- Si0.5Ge0.5(100)-(2×1), with one H on each dimer atom, etch step H2O2(g) → H2O (near the surface, with no covalent bond to it) + O (on its neighbour Si and a further Si), with the surface's Si-Si parted (the first reaction of H2O2 near the Ge-Si back bond of (*Si)2(*SiH)GeH), near the site: one Si atom starts bonded to Si at 2.35, Ge at 2.38, Ge at 2.40, Ge at 2.41 Å, 1.22 nm² cell: rev-vdW-DF2//r2SCAN+rVV10 (remark: r2SCAN+rVV10 missed its lab check on barriers; another bond may react more easily; one random arrangement of the alloy) E(TS) − E(adsorbed state) 0.46 eV, E_TS − E_separated reactants 0.19 eV, barrier height for the reverse reaction 4.94 eV, maximum energy climb along the reaction path, from any state to a later one 0.46 eV
- Ru(0001), with a quarter layer of O in hcp hollows (2×2), band of the skeletal bend at CH bonded to two C and Ru (mixed with the antisymmetric Ru-C stretch of CH bonded to two C and Ru; 4 modes per cell) at the reacting site after the step RuCp2 → Ru(C5H5)* + C5H5*, 1.0 nm² cell: GGA-PBEsol (remark: not checked against measurements; the product may have lower forms) surface-normal component of the infrared intensity per cell 0.1 km/mol
- CH3 adsorbate on the Al-terminated θ-CuAl2(001) surface carrying 3.3 dmap nm⁻², 1.83 nm² cell, dmap: 1-dimethylamino-2-propoxide: r2SCAN+rVV10//rev-vdW-DF2 (remark: the same calculation in rev-vdW-DF2 missed its lab check on clean surfaces; the clean surface's cell may differ in width) E_ads − E_ads(clean surface), positive if weaker -0.17 eV
- intermediate in the aqueous cleavage of the Si-O bond of Si(OH)3-OH by F⁻, 2 further explicit waters, etchant at 1 mol/L, associative path; at this point: adduct: B3LYP-D4/C-PCM d(Si–O) for the bond to the leaving group 1.743 Å, new Si–F bond length 1.772 Å, angle between the newly formed bond and the leaving-group bond 178 degrees
- reaction Al(N(CH3)2)(C2H5)2* → Al(N(CH3)2)(C2H5)* + C2H5* on D023-ZrAl3(110): non-spin-polarized r2SCAN+rVV10//rev-vdW-DF2 in VASP (remark: the same calculation in rev-vdW-DF2 missed its lab check; these minima needn't be the lowest) forward reaction barrier relative to the local minimum directly before the TS 0.259 eV, reverse barrier from the local minimum just after the transition state 0.238 eV
- amorphous HfO2 on amorphous In3GaZn2O8, Zn atom (bonded to 4 O at 1.89 to 1.99 Å; 2.2 Å from the defect's centre; 5.0 Å into the amorphous In3GaZn2O8 from the interface) at interstitial H (charge +1; 3.2 Å into the amorphous In3GaZn2O8 from the interface) in a stack: HSE06 ΔSCF (remark: atoms' shifts narrowly missed their lab check; one small model of the interface) Zn 2p BE shift (reference: mean peak position inside the amorphous In3GaZn2O8, defect absent) -0.01 eV
- bare AlN(10-10), N atom (in C3H8N; bonded to 2 C, and to Al of the surface) of reacted Hf(NEtMe)4 (split into C9H24HfN3 (on Al and N) and C3H8N (on Al)), coverage 0.59 per nm²: r2SCAN+rVV10 (remark: other products may be lower) length of the shortest nitrogen–carbon bond 1.45 Å, length of the longest nitrogen–carbon bond 1.49 Å, distance from adsorbate N to the bonded surface Al atom 1.89 Å, perpendicular height above the outermost heavy atom of the adsorbate-free substrate 2.0 Å
- non-crystalline Ga-Zn oxide of metal composition Ga:Zn = 1:1, Zn atom (neighbours O at 1.88, 1.93, 2.01 and 2.25 Å; nearest metal Ga at 2.84 Å; 2.48 Å from the defect) at interstitial H (charge +1; as a hydroxyl; nearest metals Ga at 2.3 Å, Zn at 2.4 Å, Zn at 2.5 Å, Ga at 2.7 Å and Ga at 2.8 Å): r²SCAN (remark: not checked against measurements; a learned potential made the glass; without the cell's charged background, about 0.2 eV higher per unit of positive charge; with the core hole its sign may differ) initial-state Zn 1s binding energy relative to the average for zinc in the defect-free film 0.67 eV, initial-state chemical shift of the Zn 1s XPS binding energy from the same atom's defect-free value 0.65 eV
- alpha-gallium nitride, Ga-site vacancy complexed with Sn replacing Ga, charge +1, spin 3/2, about Cs symmetry, nucleus: Ga with 4 N at 1.93 to 1.95 Å, 3.91 Å from the atom with the most spin: HSE (remark: the ground state is unsure; the isotropic part lacks core polarization) isotropic hyperfine parameter a(⁶⁹Ga) -31.7 MHz, b(⁶⁹Ga) (axial hf term, A∥ = a + 2b) 1.04 MHz
- non-crystalline In-Ga oxide of metal composition In:Ga = 2:1, Ga atom (bonded to 5 O at 1.88 to 2.02 Å), quenched structure 7, no defects: LAK on r2SCAN geometries (remark: such values missed their lab check; a learned potential made the glass) ⁷¹Ga quadrupole coupling constant (C_Q) 14.8 MHz
- O interstitial near the amorphous HfO2/amorphous SiO2 interface, a-HfO2, 1.0 Å from interface 2, neighbours 2 Hf + 1 O at q = +2, 2 Hf + 1 Si at q = -2: TASK (remark: one site in one model; a metastable level in HSE06; the defect moves or rebonds away from this site; not converged with the cell's size; the same calculation in HSE06 missed its lab check) thermodynamic transition level ε(-1/-2) relative to the valence band maximum of amorphous HfO2 1.18 eV
- splitting of chemisorbed CH3N(CH2)CH2 into adsorbed CH3N(CH)CH2 and a hydrogen adatom on Al-terminated NiAl(100): RPBE//rev-vdW-DF2 reaction barrier measured from the adsorbed reactant 1.03 eV
- missing O atom near the interface of an Al2SiO5 film on GaN(0001), 3.7 Å into the amorphous Al2SiO5 from interface 2, the N face, (000-1), of GaN against Al2SiO5, at a site bonded to 1 Al + 1 Si, Fermi level at the VBM of GaN, against O2 molecules: r²SCAN (remark: one site in one model; includes a wider rearrangement of the stack; not converged with the cell's size; not checked against measurements) E^f (q = 0) 5.34 eV
- rearranged form of fluorinated monoclinic HfO2(-111), with F, then modified (O replaced by 2 F: 1.5 per nm²), recoil ejection of HfF5 from the surface, kick along the outward normal to the group HfF5 as a whole with ligands that it shared with its neighbours, which has 2 Hf-O, 1 Hf-F and 5 F-Hf bonds to the surface and whose Hf lies 3.77 Å below the highest atom, 1.31 nm² cell at 0 K, one trajectory after a recoil of 13.84 eV: r2SCAN molecular dynamics (remark: may be off, as the trajectory didn't conserve energy well) ejection angle from the surface normal as the HfF4 clears the surface 31 degrees, in-plane translational energy of HfF4 on leaving the surface 0.56 eV, kinetic energy of the HfF4 group about its centre of mass as it comes free 2.77 eV, total kinetic energy of the slab atoms at the moment the HfF4 comes clear 2.40 eV, displacement of the most displaced slab atom as the departing HfF4 clears the surface 1.60 Å
- P21/c Hf0.5Zr0.5O2 with 18.8% of the cations replaced by Tb, charge-balanced by O vacancies at 4.69% site concentration, zero pressure, one Hf13Zr13Tb6O61 SQS: GGA-PBEsol (remark: not checked against measurements) shortest lattice parameter of the pseudocubic cell 5.191 Å, length of the middle pseudocubic axis 5.219 Å, longest pseudocubic lattice constant 5.329 Å
- gaseous CF3OCH3, name: methyl trifluoromethyl ether: G0W0@ωB97X-D3(BJ)//ωB97X-D3(BJ) binding energy of occupied level 7, counted from the highest, with levels of like energy grouped 17.3 eV, binding energy of occupied level 8, counted from the highest, with levels of like energy grouped 17.5 eV